First-principles data

## La6InGa5 [Immm]
r2SCAN results
real part of the dielectric function at 633 nm: -2.4
imaginary permittivity ε″ at 633 nm: 24

## LaRh$_2$Cu$_3$ [P6/mmm]
r2SCAN results
average partial charge on lanthanum by Bader partitioning: 1.47 e
average partial charge on rhodium by Bader partitioning: -0.59 e
average partial charge on copper by Bader partitioning: -0.10 e

## Zr$_3$Ni$_2$IrAl$_3$ [P$\bar{6}$2m]
r2SCAN results
bare Drude plasma energy: 3.43 eV
minimum unscreened plasma energy over polarizations: 2.25 eV
lowest plasmon energy: 16.96 eV
solar absorptance α$_s$ (opaque): 44 %
T$_{vis}$ of a 10 nm film: 18 %
energy width ΔE of the hyperbolic window: 0.00 eV

## Ca$_6$Cu$_3$Ge$_5$ [Cm]
r2SCAN results
nearest-neighbour bond length d(Cu–Ge): 2.52 angstrom
shortest Ge–Ge distance: 2.55 angstrom
nearest-neighbour bond length d(Ca–Cu): 2.96 angstrom
nearest-neighbour bond length d(Ca–Ge): 3.00 angstrom

## FrAm(SeO$_4$)$_2$ [P$\bar{1}$]
r2SCAN results
V$_{zz}$(Fr): 14.5 ×10²¹ V/m²
η of the EFG at Fr: 0.15
V$_{zz}$(Se): -5.91 ×10²¹ V/m²
η of the EFG at Se: 0.04

## FeGe(BO3)2 [P-1]
r²SCAN+U results
energy above the convex hull: 0.0 meV per atom
density: 4.56 g/cm3

## Nb$_2$VIr$_9$ [P4/mmm]
r2SCAN results
calculated band gap: 0.00 eV

## Sc$_3$Mg$_2$Pd$_4$ [P$\bar{3}$m1]
r2SCAN results
DOS at E$_F$: 0.78 per eV per atom

## YRu6P4 [P-6m2]
r2SCAN results
calculated band gap: 0.00 eV

## Pt$_2$Te$_3$ [R$\bar{3}$m]
r²SCAN+rVV10 results
remark: metallic, and in good metals electrons carry most of the heat
electronic thermal conductivity at 300 K from the Wiedemann–Franz law (r2SCAN): 27 W/mK
bulk/shear modulus ratio: 1.75
compressional wave velocity: 3.22 km s⁻¹
transverse sound velocity: 1.84 km s⁻¹
average sound velocity: 2.04 km s⁻¹
θ$_{Debye}$: 211 K
minimum lattice thermal conductivity κ$_{min}$: 0.46 W/mK

## K2RuOF4 [Pbam]
r2SCAN results
average partial charge on potassium by Bader partitioning: 0.90 e
average partial charge on ruthenium by Bader partitioning: 2.03 e
average partial charge on oxygen by Bader partitioning: -0.92 e
average partial charge on fluorine by Bader partitioning: -0.73 e

## MgPd$_3$Al$_3$ [R$\bar{3}$m]
r2SCAN results
palladium 4d occupation number per atom: 9.4
occupied Pd 4d band center relative to the Fermi level: -4.07 eV
aluminum 3p occupation number per atom: 2.3
occupied Al 3p band center relative to the Fermi level: -3.58 eV

## CaRh$_2$IrC [P4/mmm]
r2SCAN results
volume magnetization μ$_{0M}$: 0.033 T
spin polarisation P(E$_F$): 0.0 %

## ScZrIn$_6$ [P4/mmm]
r2SCAN results
scandium 3d occupation number per atom: 2.0
occupied Sc 3d band center relative to the Fermi level: -1.91 eV
zirconium 4d occupation number per atom: 3.3
occupied Zr 4d band center relative to the Fermi level: -2.20 eV
indium 5s occupation number per atom: 1.1
occupied In 5s band center relative to the Fermi level: -5.90 eV

## BaSn$_2$O$_3$ [Imma]
r²SCAN+SOC results
valence-band spin splitting Δ$_v$: 0.00 meV
spin-splitting parameter α of the valence band: 0.00 eV Å
SOC-induced conduction-band spin splitting: 0.00 meV
linear spin-splitting coefficient of the conduction band: 0.00 eV Å

## AlSbSeCl$_4$ [I$\bar{4}$]
r²SCAN+rVV10 results
mean Al Bader volume: 4.6 Å3
mean Sb Bader volume: 22.5 Å3
mean Se Bader volume: 31.3 Å3
mean Cl Bader volume: 32.6 Å3

## ScCr$_6$Ge$_6$ [Amm2]
r2SCAN results
C11: 273 GPa
C12: 36.0 GPa
C13: 44.7 GPa
C22: 166 GPa
C23: 24.3 GPa
C33: 186 GPa

## Ti$_2$Rh$_5$As [Pbam]
r2SCAN results
colour parameter L*: 80
CIELAB red-green coordinate a*: 1
yellowness (b*): -5
colour coordinate C* (CIELAB): 5

## AgGa$_2$ [P4/mmm]
r2SCAN results
silver 4d occupation number per atom: 9.7
occupied Ag 4d band center relative to the Fermi level: -5.67 eV
gallium 4s occupation number per atom: 1.2
occupied Ga 4s band center relative to the Fermi level: -6.40 eV
gallium 4p occupation number per atom: 2.1
occupied Ga 4p band center relative to the Fermi level: -3.74 eV

## Mg$_4$TiNb$_3$N$_8$ [R$\bar{3}$m]
r2SCAN results
C11: 487 GPa
C12: 114 GPa
C13: 94.9 GPa
C33: 435 GPa
C44: 128 GPa
C14: 1.7 GPa

## RbLi3U4S12 [Im-3]
r2SCAN results
conduction-band density-of-states effective mass: 12 m₀
300 K effective density of conduction-band states N$_C$: 1e+21 cm^-3
ΔE to next CB (same spin): 0.00 eV
hole density-of-states effective mass: 40 m₀
effective density of states in the valence band at 300 K: 6.3e+21 cm^-3
E(VB) − E(VB−1) in the spin channel of the valence-band maximum: 0.00 eV

## SrAg$_5$In$_7$ [Imm2]
r2SCAN results
nearest-neighbour bond length d(Ag–In): 2.86 angstrom
shortest Ag–Ag distance: 2.90 angstrom
shortest In–In distance: 2.99 angstrom
nearest-neighbour bond length d(Sr–In): 3.43 angstrom

## CaLa$_3$Rh$_8$ [R3m]
r2SCAN results
rigidity modulus: 46.2 GPa
Young's modulus E: 125 GPa
Poisson's ratio: 0.35
density: 9.60 g/cm3
bulk modulus −V(∂P/∂V): 142 GPa
A^U: 0.43

## Mn6Co5Ge [Cmmm]
r2SCAN results
remark: metallic, and in good metals electrons carry most of the heat
bulk/shear modulus ratio: 1.04
compressional wave velocity: 5.47 km s⁻¹
transverse sound velocity: 3.54 km s⁻¹
average sound velocity: 3.89 km s⁻¹
θ$_{Debye}$: 504 K
minimum lattice thermal conductivity κ$_{min}$: 1.3 W/mK

## NbPd$_{14}$Ag [P4/mmm]
r2SCAN results
imaginary part of the dielectric constant due to interband transitions at 0.5 eV: 95
imaginary part of the dielectric constant due to interband transitions at 0.75 eV: 84
imaginary part of the dielectric constant due to interband transitions at 1 eV: 60
imaginary part of the dielectric constant due to interband transitions at 1.25 eV: 49
imaginary part of the dielectric constant due to interband transitions at 1.5 eV: 38
imaginary part of the dielectric constant due to interband transitions at 2 eV: 25

## Y$_3$ScZn$_4$ [R$\bar{3}$m]
r2SCAN results
R(450 nm): 47 %
R(550 nm): 48 %
R(633 nm): 50 %
R(650 nm): 50 %

## Sc$_2$Ir$_3$In [P$\bar{3}$m1]
r2SCAN results
colour parameter L*: 77
CIELAB red-green coordinate a*: 2
yellowness (b*): 14
colour coordinate C* (CIELAB): 14

## CaLaZnSi$_3$ [Fmmm]
r2SCAN results
C44: 50.6 GPa
C55: 59.6 GPa
C66: 59.4 GPa

## TaNbNiPd [P4mm]
r2SCAN results
plasma energy: 4.45 eV
RMS Fermi velocity: 4.72 ×10⁵ m/s
ρλ: 12.3 ×10⁻¹⁶ Ω m²
lowest Drude plasma frequency: 3.77 eV
ω$_p$,max: 4.76 eV
figure of merit ρλ along the optimal transport axis: 10.7 ×10⁻¹⁶ Ω m²

## Sr$_5$PtAg [P2$_1$/m]
r2SCAN results
V$_{zz}$(Ag): -3.17 ×10²¹ V/m²
η of the EFG at Ag: 0.08

## NiV2Se4 [C2/m]
r2SCAN results
R(450 nm): 36 %
R(550 nm): 35 %
R(633 nm): 39 %
R(650 nm): 39 %

## Ca$_2$Ga$_3$Al [Cm]
r2SCAN results
remark: metallic, and in good metals electrons carry most of the heat
carrier thermal conductivity at 300 K according to the Wiedemann–Franz law: 22 W/mK
bulk/shear modulus ratio: 1.48
compressional wave velocity: 5.09 km s⁻¹
transverse sound velocity: 3.03 km s⁻¹
average sound velocity: 3.36 km s⁻¹
θ$_{Debye}$: 361 K
minimum lattice thermal conductivity κ$_{min}$: 0.81 W/mK